{"formula": "LaCo3Ga2", "sg": "P6/mmm", "xc": "r2SCAN", "principal EFG component V_zz at the La site [×10²¹ V/m²]": 7.06, "(V_xx − V_yy)/V_zz at the La site": 0.00, "size of the La NMR quadrupolar coupling C_Q [MHz]": 35.2, "highest pure quadrupole resonance frequency of lanthanum [MHz]": 7.54, "principal EFG component V_zz at the Co site [×10²¹ V/m²]": 4.84, "(V_xx − V_yy)/V_zz at the Co site": 0.95}
{"formula": "monoclinic C3H2Cl3N3", "sg": "P2_1/c, no. 14", "xc": "r²SCAN+rVV10", "electron DOS effective mass [m_e]": 6.5, "effective density of states at the conduction band edge at 300 K [cm^-3]": 4.1e+20, "energy separation between the two lowest conduction bands [eV]": 0.00, "valence-band hole effective mass [m_e]": 10, "hole density-of-states effective mass [m_e]": 11, "effective valence band density of states (300 K) [cm^-3]": 9e+20}
{"formula": "triclinic V4OF11", "sg": "P1, no. 1", "xc": "r²SCAN+U", "Bader volume averaged over V sites [Å³]": 7.6, "Bader volume averaged over O sites [Å³]": 14.8, "Bader volume averaged over F sites [Å³]": 14.1}
{"formula": "TaVSb4", "sg": "Cm", "xc": "r2SCAN", "Drude plasma energy ħΩ_p [eV]": 1.25, "root mean square (RMS) electron velocity on the Fermi surface [×10⁵ m/s]": 2.93, "electrical resistivity times electron MFP [×10⁻¹⁶ Ω m²]": 96.3, "minimum plasma energy ħω_p [eV]": 0.99, "maximum plasma frequency [eV]": 1.44, "resistivity–mean free path product along the best axis [×10⁻¹⁶ Ω m²]": 78.2}